Task: estimate the DFT (r2SCAN) result for brittle cleavage along a (111) sheet of Be solutes occupying Ir lattice sites in iridium [No. 225] (beryllium sheet concentration 3.91/nm², equivalent to 1 in every 4 primitive planar cells, neutral supercell, split at an interlayer distance of 2.22 Å and then relaxed, Be on the exposed face).
Answer: Bader charge on Be 1.54 e, d_min(Be-Ir) 2.493 Å and z(Be) − z(topmost host atom) -0.16 Å

Q: What does DFT (r2SCAN) give for substitutional Be on the Ga site paired with a Be interstitial defect in gallium nitride (charge +1, atom: Be with 4 N at 1.67 to 1.86 Å, 1 Be at 1.90 Å and 3 Ga at 2.31 to 2.41 Å, part of the defect)?
A: The net Bader charge on Be in the ground state is 1.69 e.